DFT results

We ran r2SCAN meta-GGA on MoRh3 on ZnO(0001) and found that its interface energy per unit area is 1.94 J/m^2.

We ran r2SCAN meta-GGA on a Ru3Zr electrode on amorphous ZrO2 (remark: a learned potential made the glass; this method failed a lab check: effective work function on HfO₂) and found that its EWF is 4.177 eV.

We ran r²SCAN with HSE06 band edges on crystalline CuW on amorphous ZrO2 with 4.5 O/nm² between them (remark: a learned potential made the glass; doubtful) and found that its barrier height Φ_Bp is 3.465 eV.

When P4/mmm FePt(001) on C2/c Li3TaO4(001) is calculated with r²SCAN+rVV10, the d_min (film–substrate) is 1.92 angstrom and the interface dipole Δ is 1.22 eV.

When t-HfO2(001) grown on orthorhombic Ca2Sn(001) is calculated with r²SCAN+rVV10 with HSE06 band edges, the valence band offset ΔE_v (positive if lower in the substrate) is -5.74 eV and the conduction band offset ΔE_c (positive if lower in the substrate) is 0.19 eV.

We ran r2SCAN meta-GGA on crystalline Zr3MoN4 on amorphous Al2O3 with 7 O/nm² between them (remark: a learned potential made the glass; this method failed its lab check) and found that its EWF is 5.139 eV.

When hexagonal Tb(10-10) on HfO2(010) [Pbca] is calculated with r²SCAN+rVV10, the d_min (film–substrate) is 2.18 angstrom and the interface dipole Δ is -0.04 eV.

When ZnSe(110) contacted by YPt2 is calculated with r2SCAN meta-GGA, the interface energy per unit area is -0.12 J/m^2.

We ran r²SCAN+rVV10 on a Bi(0001)/AlN(10−10) stack and found that its interface spacing is 2.64 angstrom.

When an Au(111)/PbWO4(001) stack is calculated with r²SCAN+rVV10 (remark: this method failed a lab check: a work of adhesion's change between two substrates), the separation work is 0.53 J/m^2, the metal–substrate work of adhesion W_a (not exceeding 2σ_metal) is 0.53 J/m^2 and the contact angle θ is 124 degrees.

We ran r²SCAN+rVV10 on Pm-3m LaZn(111) on R-3m KPrTe2(0001) (remark: this method failed a lab check: work of separation) and found that its ideal work of separation (W_sep) is 0.76 J/m^2.

We ran r²SCAN+rVV10 on tetragonal TiAl3(112) on cotunnite-type BaH2(100) (remark: this method failed a lab check: work of separation) and found that its ideal work of separation (W_sep) is 1.34 J/m^2.